Computed values

At the r²SCAN+rVV10 level, Ta_5 cluster adsorbed on Cu(111) (lowest flat-lying form) shows a shortest Ta-Ta distance within the cluster of 2.51 Å, a shortest distance to a surface Cu atom of 2.54 Å, a net Bader charge on the cluster of 1.70 e, a net Hirshfeld spin moment on the cluster of 1.9 μB and an adhesion energy against the free cluster frozen in this shape (positive if bound) of 13.04 eV.
At the r²SCAN+rVV10 level, Ta2 adsorbed on single-layer 1T-PtSe2 (lowest form found, including any reaction with the surface) (remark: an atom lies within the surface; it reacts with the surface, and a lower structure may well be missing) shows a shortest Ta-Ta distance within the cluster of 2.77 Å, a shortest distance to a surface Se atom of 2.42 Å, a net Bader charge on the cluster of 3.33 e, a net Hirshfeld spin moment on the cluster of 0.0 μB and an adhesion energy against the free cluster frozen in this shape (positive if bound) of 13.46 eV.
According to r²SCAN+rVV10, a 2-atom tantalum cluster adsorbed on the hydrogen-passivated 4H-SiC(0001) surface (one H per outermost Si) (lowest form found, including any reaction with the surface) (remark: it reacts with the surface, and a lower structure may well be missing) has a shortest Ta-Ta distance within the cluster of 2.45 Å, a shortest distance to a surface H atom of 1.78 Å, a net Bader charge on the cluster of 2.27 e, a net Hirshfeld spin moment on the cluster of 0.0 μB and an adhesion energy against the free cluster frozen in this shape (positive if bound) of 6.24 eV.
At the r²SCAN+rVV10 level, a 5-atom Ta cluster on hydroxylated α-Al2O3(0001), with 15.3 bridging OH per nm² (lowest heaped or upright form) shows a shortest Ta-Ta distance within the cluster of 2.52 Å, a shortest distance to a surface O atom of 2.27 Å, a net Bader charge on the cluster of 0.24 e, a net Hirshfeld spin moment on the cluster of 2.5 μB and an adhesion energy against the free cluster frozen in this shape (positive if bound) of 3.18 eV.
At the r²SCAN+rVV10 level, Ta_6 on unpassivated Si(100) p(2×2) (buckled-dimer reconstruction) (lowest heaped or upright form) (remark: an atom lies within the surface) shows a shortest Ta-Ta distance within the cluster of 2.61 Å, a shortest distance to a surface Si atom of 2.52 Å, a net Hirshfeld spin moment on the cluster of 0.3 μB and an adhesion energy against the free cluster frozen in this shape (positive if bound) of 19.80 eV.
According to r²SCAN+rVV10, a 4-atom tantalum nucleus on clean WC(0001) (W-terminated) (lowest heaped or upright form) has a shortest Ta-Ta distance within the cluster of 2.46 Å, a shortest distance to a surface W atom of 2.72 Å, a net Bader charge on the cluster of 0.73 e, a net Hirshfeld spin moment on the cluster of 0.0 μB and an adhesion energy against the free cluster frozen in this shape (positive if bound) of 14.38 eV.
According to r²SCAN+rVV10, a cluster of 3 Ta atoms on the bare TaC(100) surface (lowest flat-lying form) has a shortest Ta-Ta distance within the cluster of 2.57 Å, a shortest distance to a surface C atom of 2.03 Å, a net Bader charge on the cluster of 1.02 e, a net Hirshfeld spin moment on the cluster of 0.9 μB and an adhesion energy against the free cluster frozen in this shape (positive if bound) of 11.32 eV.
According to r²SCAN+rVV10, Ta_4 on O-terminated TiN(111), O filling every site of the next N layer (lowest heaped or upright form) (remark: an idealized termination) has a shortest Ta-Ta distance within the cluster of 2.59 Å, a shortest distance to a surface O atom of 2.00 Å, a net Bader charge on the cluster of 3.34 e, a net Hirshfeld spin moment on the cluster of 0.8 μB and an adhesion energy against the free cluster frozen in this shape (positive if bound) of 9.13 eV.
At the r²SCAN+rVV10 level, a 2-atom Ta cluster on bare NiSi(010), in the setting Pnma, whose b is the shortest axis (lowest form found, including any reaction with the surface) (remark: may include a change of the surface itself; it reacts with the surface, and a lower structure may well be missing; the thin slab distorts; the surface is metastable, as it has a lower form) shows a shortest Ta-Ta distance within the cluster of 2.85 Å, a shortest distance to a surface Ni atom of 2.48 Å, a net Bader charge on the cluster of 1.92 e, a net Hirshfeld spin moment on the cluster of 0.0 μB and an adhesion energy against the free cluster frozen in this shape (positive if bound) of 13.49 eV.
At the r²SCAN+rVV10 level, a 3-atom Ta cluster on monolayer WSe2 (lowest heaped or upright form) shows a shortest Ta-Ta distance within the cluster of 2.52 Å, a shortest distance to a surface Se atom of 2.45 Å, a net Bader charge on the cluster of 1.31 e, a net Hirshfeld spin moment on the cluster of 1.1 μB and an adhesion energy against the free cluster frozen in this shape (positive if bound) of 2.83 eV.
According to DFT (PBEsol), a 6-atom Ta cluster on bare θ-TaN(0001), ending in Ta (lowest heaped or upright form) has a shortest Ta-Ta distance within the cluster of 2.59 Å, a shortest distance to a surface Ta atom of 2.65 Å, a net Bader charge on the cluster of -0.46 e, a net Hirshfeld spin moment on the cluster of 0.0 μB and an adhesion energy against the free cluster frozen in this shape (positive if bound) of 22.31 eV.
At the r²SCAN+rVV10 level, a 5-atom Ta cluster on bare MgO(100) (lowest flat-lying form) (remark: the flat form isn't level) shows a shortest Ta-Ta distance within the cluster of 2.32 Å, a shortest distance to a surface O atom of 2.06 Å, a net Bader charge on the cluster of -0.17 e, a net Hirshfeld spin moment on the cluster of 1.0 μB and an adhesion energy against the free cluster frozen in this shape (positive if bound) of 6.23 eV.
At the r²SCAN+rVV10 level, Ta_4 adsorbed on F-covered α-cristobalite SiO2(101) (4.9 F/nm²) (lowest heaped or upright form) shows a shortest Ta-Ta distance within the cluster of 2.52 Å, a shortest distance to a surface F atom of 2.20 Å, a net Bader charge on the cluster of 1.25 e, a net Hirshfeld spin moment on the cluster of 0.1 μB and an adhesion energy against the free cluster frozen in this shape (positive if bound) of 2.11 eV.
According to r²SCAN+rVV10, Ta_6 cluster adsorbed on Mo(110) (lowest heaped or upright form) has a shortest Ta-Ta distance within the cluster of 2.65 Å, a shortest distance to a surface Mo atom of 2.58 Å, a net Bader charge on the cluster of 0.97 e, a net Hirshfeld spin moment on the cluster of 0.0 μB and an adhesion energy against the free cluster frozen in this shape (positive if bound) of 23.25 eV.
At the r²SCAN+rVV10 level, tantalum cluster (n = 5) on a monolayer MoS2 support (lowest flat-lying form) shows a shortest Ta-Ta distance within the cluster of 2.69 Å, a shortest distance to a surface S atom of 2.32 Å, a net Bader charge on the cluster of 4.07 e, a net Hirshfeld spin moment on the cluster of 3.0 μB and an adhesion energy against the free cluster frozen in this shape (positive if bound) of 10.62 eV.
At the DFT (PBEsol) level, a 4-atom Ta cluster on bare tetragonal W2N(001), of the β-Mo2N type (lowest heaped or upright form) (remark: the surface is metastable, as it has a lower form) shows a shortest Ta-Ta distance within the cluster of 2.57 Å, a shortest distance to a surface N atom of 2.11 Å, a net Bader charge on the cluster of 1.31 e, a net Hirshfeld spin moment on the cluster of 1.5 μB and an adhesion energy against the free cluster frozen in this shape (positive if bound) of 11.62 eV.
At the r²SCAN+rVV10 level, Ta_6 cluster adsorbed on Al(111) (lowest flat-lying form) (remark: the program warned about an electronic state) shows a shortest Ta-Ta distance within the cluster of 2.56 Å, a shortest distance to a surface Al atom of 2.61 Å, a net Hirshfeld spin moment on the cluster of 0.4 μB and an adhesion energy against the free cluster frozen in this shape (positive if bound) of 16.83 eV.
At the r²SCAN+rVV10 level, tantalum cluster (n = 3) on a monolayer WS2 support (lowest flat-lying form) shows a shortest Ta-Ta distance within the cluster of 2.70 Å, a shortest distance to a surface S atom of 2.32 Å, a net Bader charge on the cluster of 2.42 e, a net Hirshfeld spin moment on the cluster of 0.8 μB and an adhesion energy against the free cluster frozen in this shape (positive if bound) of 5.87 eV.
At the r²SCAN+rVV10 level, a cluster of 3 Ta atoms on the bare InP(110) surface (lowest form found, including any reaction with the surface) (remark: may include a change of the surface itself; an atom lies within the surface; it reacts with the surface, and a lower structure may well be missing) shows a shortest Ta-Ta distance within the cluster of 3.03 Å, a shortest distance to a surface P atom of 2.32 Å, a net Bader charge on the cluster of 4.06 e, a net Hirshfeld spin moment on the cluster of 0.4 μB and an adhesion energy against the free cluster frozen in this shape (positive if bound) of 18.14 eV.